Computed values

4H-SiC in P63mc, Mg on Si's site next to interstitial O, 4H polytype, charge -1, spin 1/2, on the quasi-cubic site of Si, about Cs symmetry by DD-PBE0 on HSE06 geometries → net spin magnetization summed over all C sites 0.82 electrons, net spin magnetization summed over all Mg sites 0.02 electrons, net spin magnetization summed over all O sites 0.09 electrons, net spin magnetization summed over all Si sites 0.07 electrons